First-principles data

Crystal; Space group; System; Functional; Remark; Result
RhCu5Al6; Pmmm; neutral Al-on-Cu antisite (next to 8 Al, 5 Cu and 1 Rh), 24-atom cell; r²SCAN; -; DOS near E_F (about ±0.4 eV) 0.222 states/eV per atom
W3GeSi5; Fmm2; -; PW91; doubtful: it includes the strain energy of another functional's geometry; enthalpy of formation -0.21 eV atom⁻¹